First-principles data

Calculations on L10 MnPt (uniaxially strained by +1% along [001]) with PBEsol (remark: doubtful: the run may have ended in a false, metastable or unconverged electronic or spin state) yield a unit-cell parameter a of 2.732 Å, a cell length c of 3.733 Å, a density ρ of 14.90 g/cm^3, a mean NN distance of 2.686 Å, a minimum first-shell distance around Mn of 2.686 Å and a longest Mn bond length in the first coordination shell of 2.732 Å. In experiments on unstrained MnPt (L1_0, P4/mmm), a = 2.83, c = 3.665 Å (primitive tetragonal cell). Calculations on the yttrium scandium gallium nitride YSc₂Ga₂N₅ (Imm2, orthorhombic) with LDA yield an average volume per atom of 11 Å3/atom. Calculations on intermetallic Li₂Ba₃Ni₂Sn₈ (C2/m, monoclinic) with PBE yield a maximum spin magnetic moment on a single atom of 0.000 μB. With r²SCAN, we obtain for the cadmium mercury zinc sulfide CdHgZn₂S₄ (P3m1, trigonal) (P3m1 ordering, 20% unlike pairs) a unit-cell parameter a of 3.967 Å, a cell length c of 13.24 Å, a density ρ of 5.266 g/cm^3 and a mean NN distance of 2.408 Å.